{"compound": "Au2MgSiS2Se2", "space_group": "C2", "method": "LDA", "hole effective mass (harmonic mean over directions) [mₑ]": 0.966}
{"compound": "AlFeNbMg", "space_group": "F-43m", "method": "N12", "remark": "doubtful", "hole effective mass (harmonic mean over directions) [mₑ]": 0.578}
{"compound": "hexagonal La2O3", "space_group": "P-3m1", "system": "[1-100], [0001] shear strain component = +4.5%", "method": "TASK", "remark": "doubtful", "hole effective mass (harmonic mean over directions) [mₑ]": 1.621}
{"compound": "InSbS2", "space_group": "C2/m", "method": "PBEsol", "remark": "doubtful: the gap is so narrow that the bands may be inverted", "hole effective mass (harmonic mean over directions) [mₑ]": 0.306}
{"compound": "Pb4Mg3S3Se4", "space_group": "R3m", "system": "[11-20], [0001] shear strain component = +1.12%", "method": "PBEsol", "remark": "doubtful: the gap is so narrow that the bands may be inverted", "hole effective mass (harmonic mean over directions) [mₑ]": 0.234}
{"compound": "Cd2GeSiN4", "space_group": "I-42m", "method": "PBEsol", "hole effective mass (harmonic mean over directions) [mₑ]": 1.389}
{"compound": "Si2GeC3", "space_group": "Cm", "system": "(100)-plane biaxial strain: -0.8%", "method": "r2SCAN", "hole effective mass (harmonic mean over directions) [mₑ]": 0.619, "elastic strain energy [meV atom⁻¹]": 2.673, "average in-plane stress (tensile positive) [GPa]": -4.828}
{"compound": "KZnInCl6", "space_group": "P312", "method": "PBEsol", "remark": "doubtful", "hole effective mass (harmonic mean over directions) [mₑ]": 2.454}
{"compound": "MoY2Ba3O9", "space_group": "P-3m1", "method": "r2SCAN-L", "hole effective mass (harmonic mean over directions) [mₑ]": 1.334}
{"compound": "TiSr4GeO8", "space_group": "Cmmm", "system": "fixed Sr4SiGeO8 cell", "method": "r2SCAN", "remark": "doubtful", "hole effective mass (harmonic mean over directions) [mₑ]": 1.405}
{"compound": "Co5V4Sb5", "space_group": "I-4", "system": "(100)-plane biaxial strain: +2%", "method": "r2SCAN", "remark": "doubtful", "hole effective mass (harmonic mean over directions) [mₑ]": 2.431}
{"compound": "GaS", "space_group": "Pnnm", "method": "TASK", "hole effective mass (harmonic mean over directions) [mₑ]": 0.720}
{"compound": "RhLi3H6", "space_group": "C2/m", "method": "MS1", "hole effective mass (harmonic mean over directions) [mₑ]": 0.565}
{"compound": "CaAt2", "space_group": "P-3m1", "system": "(0001)-plane biaxial strain: +3%", "method": "rev-vdW-DF2", "hole effective mass (harmonic mean over directions) [mₑ]": 0.484, "elastic strain energy [meV atom⁻¹]": 6.896, "average in-plane stress (tensile positive) [GPa]": 0.832}
{"compound": "CaSr2BaS4", "space_group": "Cmmm", "method": "TPSS", "hole effective mass (harmonic mean over directions) [mₑ]": 0.547}
{"compound": "Cs3RbSe2", "space_group": "P-4m2", "method": "r2SCAN+rVV10", "hole effective mass (harmonic mean over directions) [mₑ]": 2.010}
{"compound": "SiO2", "space_group": "Cc", "system": "[010], [001] shear strain component = +4.5%", "method": "PBEsol", "remark": "doubtful", "hole effective mass (harmonic mean over directions) [mₑ]": 2.236}
{"compound": "Mg4SrO5", "space_group": "C2/m", "system": "+4.5% equibiaxial strain in (001), other strain components zero", "method": "r2SCAN", "hole effective mass (harmonic mean over directions) [mₑ]": 0.934, "elastic strain energy [meV atom⁻¹]": 39.22, "average in-plane stress (tensile positive) [GPa]": 11.41}
{"compound": "Sc4SSeTe4", "space_group": "Cm", "method": "LDA", "hole effective mass (harmonic mean over directions) [mₑ]": 0.259}
{"compound": "SnGaBO4", "space_group": "Pnma", "method": "revTPSS", "hole effective mass (harmonic mean over directions) [mₑ]": 1.778}
{"compound": "C11H12FAtN4O3", "space_group": "P1", "method": "rVV10", "remark": "doubtful: the cell isn't fully relaxed", "hole effective mass (harmonic mean over directions) [mₑ]": 2.295}
{"compound": "Mo3Se2S2Te2", "space_group": "Cm", "system": "under an applied pressure of 4.5 GPa", "method": "rVV10", "hole effective mass (harmonic mean over directions) [mₑ]": 0.847}
{"compound": "GaBiCl6", "space_group": "R-3", "method": "PBEsol", "remark": "doubtful", "hole effective mass (harmonic mean over directions) [mₑ]": 1.342}
{"compound": "C4H8N10O8", "space_group": "P-1", "system": "(001)-plane biaxial strain: +3%", "method": "r2SCAN+D3(BJ)", "remark": "doubtful", "hole effective mass (harmonic mean over directions) [mₑ]": 6.518}
{"compound": "SnAsS3", "space_group": "C2/m", "method": "LDA", "remark": "doubtful", "hole effective mass (harmonic mean over directions) [mₑ]": 0.533}
{"compound": "chalcopyrite ZnSiP2", "space_group": "I-42d", "system": "-1.6% biaxial strain in the (001) plane", "method": "TASK", "hole effective mass (harmonic mean over directions) [mₑ]": 0.300, "observed": "unstrained ZnSiP2 (I-42d): hole mass 0.4 m_e"}
{"compound": "AlGaBAs3", "space_group": "Cm", "method": "MS0", "hole effective mass (harmonic mean over directions) [mₑ]": 0.213}
{"compound": "Cd5HgSTe5", "space_group": "Pmm2", "method": "TASK", "hole effective mass (harmonic mean over directions) [mₑ]": 0.277}
{"compound": "C2F6Hg2O6S2", "space_group": "P-1", "system": "under an applied pressure of 1.5 GPa", "method": "rVV10", "remark": "doubtful", "hole effective mass (harmonic mean over directions) [mₑ]": 4.703}
{"compound": "TaNi2LaO6", "space_group": "R3", "method": "r2SCAN", "remark": "doubtful", "hole effective mass (harmonic mean over directions) [mₑ]": 3.487}
{"compound": "ordered Mg0.25Zn0.75O", "space_group": "Pmc21", "method": "r2SCAN+D4", "hole effective mass (harmonic mean over directions) [mₑ]": 0.880}
{"compound": "LuSeO3F", "space_group": "P-1", "system": "-1.5% biaxial strain in the (001) plane", "method": "PBEsol", "hole effective mass (harmonic mean over directions) [mₑ]": 1.949}